LC-ωPBE-D3(BJ)/SMD//B3LYP-D4 predicts that Si-H bond oxidation by CH3CO3H with HF in aqueous solution, SiH2(GeH3)-H cluster model of SiGe (nonconcerted oxidation, 3 additional explicit H₂O, 1 M preformed etchant complex) (remark: this method missed its lab check; no saddle was found, so a constrained structure stands in for it; in ωB97M-V/SMD it lies below a neighboring minimum, so is no barrier from that side) has a first transition-state free energy with respect to infinitely separated reactants (silicon–oxygen bond formation and hydrogen transfer, 25 °C) of 103.5 kJ/mol.

ωB97M-V/C-PCM//B3LYP-D4 predicts that the aqueous cleavage of the Si-Si bond of SiF3-SiH2BH3⁻ (a cluster model of boron-doped silicon) by F⁻ (3 further explicit waters, etchant at 1 mol/L, associative path) (remark: this method missed its lab check; no saddle was found, so a constrained structure stands in for it; in ωB97M-V/SMD it lies below a neighboring minimum, so is no barrier from that side; continuum solvation is poor at so high a charge) has a ΔG_TS1 relative to the sum of the isolated reactants (Si–F bond making, T = 25 °C) of 47.1 kJ/mol.

ωB97M-V/SMD//B3LYP-D4 gives the Si(CH2OH)(OH)2-OSiH3 + H3PO4 Si-O bond-cleavage step in water, on a cluster model of a low-κ film or silane monolayer (3 added explicit waters, c(etchant) = 1 mol/L, along the associative path) (remark: this method missed its lab check; in ωB97M-V/SMD it lies below a neighboring minimum, so is no barrier from that side) a ΔG_TS1 relative to the sum of the isolated reactants (Si–O bond making, T = 25 °C) of 50.9 kJ/mol.

r²SCAN-D4/SMD//B3LYP-D4 gives the aqueous cleavage of the Si-C bond of Si(OH)3-CH2Si(OH)3 (a cluster model of SiC or SiCO) by water (3 further explicit waters, in pure water, associative path) (remark: this method missed its lab check; in ωB97M-V/SMD it lies below a neighboring minimum, so is no barrier from that side) a Gibbs energy change at 25 °C on going from the separated reactants to transition state 1 (Si-O formation accompanied by 2 H transfers) of 78.4 kJ/mol.

ωB97M-V/SMD//B3LYP-D4 predicts that water-induced Si–Si bond scission in the Si(OH)3-SiH2SiH3 cluster model of silicon in aqueous solution (associative mechanism, in pure water, 3 extra water molecules treated explicitly) (remark: this method missed its lab check; in ωB97M-V/SMD it lies below a neighboring minimum, so is no barrier from that side) has a ΔG_TS1 relative to the sum of the isolated reactants (Si–O bond making, T = 25 °C) of 49.5 kJ/mol.

ωB97M-V/SMD//B3LYP-D4 gives the aqueous cleavage of the Ge-O bond of Ge(GeH3)3-OGeH3 (a cluster model of germanium's native oxide) by acid hydrolysis with H3O⁺ (3 added explicit waters, c(etchant) = 1 mol/L, along the associative path) (remark: this method missed its lab check; no saddle was found, so a constrained structure stands in for it) a ΔG_TS1 relative to the sum of the isolated reactants (Ge–O bond making, T = 25 °C) of 29.4 kJ/mol.

DLPNO-CCSD(T)/CBS//B3LYP-D4 plus ωB97M-V/SMD solvation predicts that Si–O bond hydrolysis of Si(OH)3-OH in water (associative mechanism, in pure water, 4 extra water molecules treated explicitly) (remark: this method missed its lab check; in ωB97M-V/SMD it lies below a neighboring minimum, so is no barrier from that side) has a first transition-state free energy with respect to infinitely separated reactants (silicon–oxygen bond formation and hydrogen transfer, 25 °C) of 85.3 kJ/mol and a Gibbs free energy of TS2 (2 H transfers) relative to the separated reactants at 25 °C of 97.7 kJ/mol.

PBE0-D3(BJ)/SMD//B3LYP-D4 gives the aqueous oxidation of the Si-Si bond of SiH3-SiH3 (a cluster model of silicon) by H2O2 with HCl (nonconcerted oxidation, 3 additional explicit H₂O, 1 M preformed etchant complex) (remark: this method missed its lab check; the vibrations don't confirm a saddle) a ΔG_TS1 relative to the sum of the isolated reactants (Si–O bond making, T = 25 °C) of 136.5 kJ/mol.